compound & symmetry & theory & compression modulus [GPa] \\
\hline
FeCoPdAu & Pmmm & EAM (force field) & 175 \\